First-principles data

α-cristobalite SiO2(101) with 4.9 single silanols per nm², reaction O-H* + Ir(MeCp)(chd) → O-Ir(chd)* + MeCpH (first ligand exchange; chd = 1,3-cyclohexadiene), 1.63 nm² cell by r2SCAN+rVV10 → qB(reacting O, TS) -1.58 e, qB(reacting H, TS) 0.20 e, qB(reacting Ir, TS) 0.61 e